Simulation summary

According to r2SCAN ΔSCF on r2SCAN+rVV10 geometries, a Cl atom (in Cl3Si; bonded to Si) of reacted SiCl4 (split into Cl3Si (on Cu) and Cl (on Cu)) on Cu(100) (clean surface) (areal coverage of 0.99 per square nanometer) (remark: not checked against measurements; other products may be lower) has a ΔBE(Cl 2p3/2) vs. Cl bonded to Si in SiCl4(g) (adsorbate-free surface work function Φ added) of -2.85 eV, a Cl 2p3/2 BE shift, initial-state part (adsorbate-free surface WF added, reference: Cl bonded to Si in gas-phase SiCl4) of -0.58 eV and a Cl 2p3/2 BE shift due to final-state effects, referenced to Cl bound to Si in SiCl4 vapor (WF of the adsorbate-free surface added to the BE) of -2.27 eV. At the RPBE ΔSCF on r2SCAN+rVV10 geometries level, a Cl atom (bonded to 3 Pt of the surface) of the adsorbed product of the step BCl3 → BCl2* + Cl* on Pt(111) (clean surface) (areal coverage of 0.94 per square nanometer) (remark: not checked against measurements; the program warned about the relaxation's electronic state; the product may have lower forms) shows a ΔBE(Cl 2p3/2) vs. Cl bonded to B in BCl3(g) (adsorbate-free surface work function Φ added) of -2.71 eV.